{"compound": "Mn2CoMg", "space_group": "F-43m", "method": "PBEsol", "remark": "not the ground state", "single-crystal elastic constant C12 [GPa]": 122.8, "single-crystal elastic constant C44 [GPa]": 57.05, "largest on-site spin moment [μ_B]": 3.269, "Poisson's ratio (Hill)": 0.402}
{"compound": "KFeO3", "space_group": "Pm-3m, #221", "system": "lattice parameters set to KOsO3 values", "method": "HSE06", "remark": "doubtful", "single-crystal elastic constant C12 [GPa]": 41.01}